DFT results

NiFe(BO₃)₂ (space group R3̄) by r2SCAN → average spin moment ms per Ni site including the moments it induces 1.51 μ_B, average spin moment ms per Fe site including the moments it induces 4.47 μ_B
francium ruthenium oxide FrRu₂O₈ (space group R3̄m) by r2SCAN → average spin moment ms per Ru site including the moments it induces 0.50 μ_B